Computed values

| Formula | Space group | System | Functional | Remark | Result | experiment |
|---|---|---|---|---|---|---|
| Mg₈LaZn₄ | No. 139 | point defect Al_Zn (site 1 of 2), 1 in every 16 substituted | PBEsol | - | length of lattice vector a 9.735 Å; unit-cell edge length c 5.501 Å; average distance from the dopant site to its 10 nearest neighbors 2.892 Å; volumetric strain based on volume per atom 0.295 % | - |
| Rh5Zn4Si | P4/mmm | (110) surface, 6.2 Å film | r2SCAN+SOC | doubtful: it includes the strain energy of another functional's geometry | surface energy 1.86 J m⁻² | - |
| Ti₄Ga₂AlGe₅ | No. 5 | point defect Nb_Ti (12-fold site), 1 in every 16 substituted | r2SCAN | - | density of electronic states g(E) within roughly 0.4 eV on either side of the Fermi level 0.412 states/eV per atom | - |
| Cs₄CdNi₃F₁₂ | No. 166 | point defect Pt_Ni (site 1 of 2), 1 in every 6 substituted | r2SCAN | - | length of lattice vector a 6.192 Å; unit-cell edge length c 30.71 Å; average distance from the dopant site to its 6 nearest neighbors 2.217 Å; volumetric strain based on volume per atom 2.208 % | - |
| Hf6MoAl | C2/m | neutral Al-on-Hf antisite (12-fold site), 32-atom cell | HSE06 | - | density of electronic states g(E) within roughly 0.4 eV on either side of the Fermi level 0.635 states/eV per atom | - |
| Ge₅Si | No. 11 | - | HSE06 | - | ΔH_f 0.01 eV per atom | - |
| Mo4Pt3Ag | Cmm2 | - | SOGGA11 | - | density of electronic states g(E) within roughly 0.4 eV on either side of the Fermi level 0.680 states/eV per atom | - |
| Pt₂CuZn(100) slab | No. 139 | 5.9 Å slab | HSE06 | - | computed band gap 0.00 eV | - |
| KVS₂O₈ | No. 148 | point defect Oᵢ×, 36-atom supercell, referenced to the pure elements | PBEsol | - | ΔE_f -0.89 eV | - |
| ordered Cs₀.₅Rb₀.₅BiS₂(100) slab | No. 5 | 7.8 Å slab | mBEEF | - | computed direct gap E_g,dir 2.140 eV | - |
| Pd4Au | Immm | (001) surface, 20.8 Å film | r2SCAN+SOC | - | computed band gap 0.00 eV | - |
| Y₅Ru₄Ni(110) slab | No. 123 | 4.8 Å slab | HSE06 | - | computed band gap 0.00 eV | - |
| Mg₂Cd₃ZnTe₆ | No. 8 | point defect Li_Mg (site 1 of 2), 25% Li doping | HSE06 | - | computed energy separation between the highest filled and lowest empty states 0.000 eV | - |
| Ag₂Bi₂O₂SSe | No. 99 | point defect P_Se, 1 in every 4 substituted | HSE06+D3(BJ) | - | computed widest band gap in the vicinity of the Fermi level 0.595 eV; computed energy separation between the highest filled and lowest empty states 0.000 eV; M_tot per cell 1 μB; maximum site-projected spin moment 0.402 μB | - |
| Po | R-3m | - | HSE06 | - | computed band gap 0.00 eV | band gap 0 eV (β, simple rhombohedral, metallic, no gap) |
| MoVC2 | - | (10-10) film, about 10 Å thick, with Ge for the outermost C | HSE06 | - | vacuum work function 5.19 eV | - |
| Mg4GaSn | - | (101) film, about 11 Å thick ({111} on the underlying cubic axes) | MS1 | doubtful | density of electronic states g(E) within roughly 0.2 eV on either side of the Fermi level 0.466 states/eV per atom | - |
| PtNiSb₄(110) slab | No. 10 | 6.3 Å slab | WC | - | IP 4.59 eV | - |
| Y₂Sc₅N₇ | No. 71 | - | N12 | - | computed energy separation between the highest filled and lowest empty states 0.000 eV | - |
| NiAgCu₃ | No. 160 | - | r2SCAN | - | density of electronic states g(E) within roughly 0.2 eV on either side of the Fermi level 0.441 states/eV per atom; spin polarisation in the vicinity of the Fermi level -28.00 %; maximum site-projected spin moment 0.475 μB | - |
| Zr₂TaTiO₈ | No. 21 | - | SevenNet-l3i5 (machine-learned potential) | - | bulk modulus 153 GPa | - |
| CsKCd2P2 | P-3m1 | - | r2SCAN | - | length of lattice vector a 4.417 Å; unit-cell edge length c 10.74 Å | - |
| Ti₄PdS₈(001) slab | No. 119 | 9.9 Å slab | PBEsol | - | vacuum work function 5.43 eV | - |
| Hf₂TiGe₂ | No. 127 | point defect Cᵢ×, 30-atom supercell | r2SCAN | - | density of electronic states g(E) within roughly 0.4 eV on either side of the Fermi level 0.583 states/eV per atom | - |
| SiSe2 | P21/c | Nb substituting for Si (site 2 of 2), 1 in 8 | HSE06+D3 | - | computed widest band gap in the vicinity of the Fermi level 1.571 eV; computed energy separation between the highest filled and lowest empty states 1.571 eV; M_tot per cell 1 μB; maximum site-projected spin moment 0.770 μB | undoped SiSe2 (phase not stated): band gap 2.4 eV |
| RuIr₂Si₂ | No. 164 | - | PBEsol+DMFT | - | largest persistent d-electron local moment in the paramagnet 0.132 μB; instantaneous d-shell moment (maximum over sites) 1.407 μB; mass enhancement factor 1.097 | - |
| ordered Mg₀.₅Zn₀.₅MoN₂ | No. 164 | point defect O_N (next to 3 Mg and 3 Mo), 1 in every 16 substituted | PBEsol | - | substitution energy -1.00 eV | - |
| Hf₅Ta₂C₇ | No. 2 | - | v2-sregTM | - | density of electronic states g(E) within roughly 0.4 eV on either side of the Fermi level 0.201 states/eV per atom | - |
| K₂NbCl₆ | No. 164 | point defect Hᵢ×, 27-atom supercell | PBEsol+DMFT | - | largest persistent d-electron local moment in the paramagnet 0.911 μB; instantaneous d-shell moment (maximum over sites) 1.607 μB | - |
| YbAuIn₂ | No. 63 | - | PET-OMat-S (machine-learned potential) | - | ΔH_f -0.48 eV per atom | - |
| ZnPSeS₂ | - | point defect Se_S× in a sheet, 30-atom supercell | SCAN | - | IP 6.01 eV | - |
| MgPt₄Pd₄(100) slab | No. 139 | 8.3 Å slab | r2SCAN | - | average nearest-neighbour interatomic distance 2.722 Å; vertical distance between the film's topmost and bottommost nuclei 6.976 Å; shortest interatomic distance 2.695 Å | - |